First-principles data

Task: estimate the PBEsol result for LiAg₄H₅ (I4/m, tetragonal).
Answer: incompressibility 68 GPa

Task: estimate the PET-OMAD-S+D3(BJ) (machine-learned potential) result for Te4AsP3Se2 (Cm).
Answer: incompressibility 55 GPa

Q: What does PET-OMat-S (machine-learned potential) give for Hf₃ZrPd₂ (P4mm, tetragonal)?
A: The incompressibility is 125 GPa.

Task: estimate the PBEsol result for K₂MgCdAs₂ (P4̄m2, tetragonal).
Answer: incompressibility 29 GPa

Task: estimate the PET-OMat-S (machine-learned potential) result for MgZn₄SSe₄ (R3m, rhombohedral).
Answer: incompressibility 55 GPa

Q: What does PBEsol give for IrPtGe (F4̄3m, cubic)?
A: The incompressibility is 232 GPa.

Q: What does MACE-MPA-0 (machine-learned potential) give for Ag₅Li (Pmmm, orthorhombic)?
A: The incompressibility is 68 GPa.

Task: estimate the PBEsol result for Zr₂NbSb (Ama2, orthorhombic).
Answer: incompressibility 132 GPa

Q: What does PET-MAD-S 1.6 (machine-learned potential) give for IrPdCuGa (F4̄3m, cubic)?
A: The incompressibility is 207 GPa.

Task: estimate the PET-MAD-S 1.6 (machine-learned potential) result for CaIn2SiGe (C2/m).
Answer: incompressibility 51 GPa

Task: estimate the HSE06 result for NiNb (P21/m).
Answer: incompressibility 204 GPa

Q: What does PET-OMat-S (machine-learned potential) give for CaPd₂Sn (R3̄m, rhombohedral)?
A: The incompressibility is 56 GPa.

Task: estimate the MACE-MPA-0 (machine-learned potential) result for Ca₂SeH₂ (P3̄m1, trigonal).
Answer: incompressibility 46 GPa

Task: estimate the PET-OMat-S (machine-learned potential) result for IrInS (Pmn2₁, orthorhombic).
Answer: incompressibility 100 GPa

Task: estimate the HSE06 result for LaTiPt₂Ga (I4̄m2, tetragonal).
Answer: incompressibility 130 GPa

Q: What does LDA give for CsScTe2 (P63/mmc)?
A: The incompressibility is 36 GPa.